compound & space group & case & theory & remark & result \\
\hline
BiFeO$_3$ (BFO) & R3c & AFM stacking of FM (0001) layers & PBEsol & - & calculated smallest direct gap 0.899 eV \\
MgGaAlSe4 & I-4 & - & PBEsol & without LO-TO splitting & highest zone-center phonon frequency 364 cm-1 \\